Simulation summary

InMnMgO₄ in P4₁22, evaluated at temperature T = 300 K
functional: r2SCAN+U
lattice component of thermal conductivity (κ_l): 14 W m⁻¹ K⁻¹
k_L (no isotope scattering): 14 W m⁻¹ K⁻¹
lattice thermal conductivity including grain-boundary scattering (100 nm grains): 7.5 W m⁻¹ K⁻¹
phonon thermal diffusivity D_ph: 5.3 mm²/s
volumetric heat capacity at constant volume: 2.74 MJ/(m³ K)
C_v-weighted anharmonic phonon linewidth as % of frequency: 1.5

NiSrP₂O₇ in P2₁/c, evaluated at temperature T = 300 K
functional: r2SCAN+U
lattice component of thermal conductivity (κ_l): 2.5 W m⁻¹ K⁻¹
k_L (no isotope scattering): 2.5 W m⁻¹ K⁻¹
lattice thermal conductivity including grain-boundary scattering (100 nm grains): 1.9 W m⁻¹ K⁻¹
phonon thermal diffusivity D_ph: 1.1 mm²/s
volumetric heat capacity at constant volume: 2.19 MJ/(m³ K)
C_v-weighted anharmonic phonon linewidth as % of frequency: 1.9